Calculated properties

formula, space group, case, method, result
CdMg₂ZnS₃Se, Cm, +1.2% biaxial strain in the (001) plane, DFT (LDA), electron effective mass m* 0.17 mₑ
Ni₂OTe, P3m1, -, DFT-r2SCAN, computed electronic band gap 0.0 eV
LaFeTlO₄, Cmme, -, DFT-r2SCAN, largest atomic spin magnetic moment 3.810 μB
BiSbS₂I₂, Pmn2₁, "+1.5% uniaxial strain along [100], other dimensions held", r2SCAN+rVV10, computed electronic band gap 1.8 eV
InAl2P3, Imm2, -, DFT-PBE, computed min. direct gap 1.672 eV
MoS₂, -, 2D sheet, DFT-PBEsol, computed min. direct gap 1.793 eV
SrHfPt₂, Amm2, -, DFT (LDA), formation energy per atom -0.7 eV atom⁻¹
PtIr₇Ge₇Si, Cm, -, MACE-MPA-0 (machine-learned potential), compression modulus 172 GPa